Calculated properties

Ta-Mo compound TaMo8 (space group I4/mmm) / r²SCAN / ΔH_f: -0.06 eV/atom
HgZn2STeSe (space group Cm) / r²SCAN (remark: doubtful: it includes the strain energy of another functional's geometry) / ΔH_f: -0.54 eV/atom
TaTiCo6 (space group Pmm2) / BEEF-vdW (remark: doubtful: it includes the strain energy of another functional's geometry) / ΔH_f: -0.15 eV/atom
AgInBi (space group F-43m) / GGA-PBEsol / ΔH_f: 0.04 eV/atom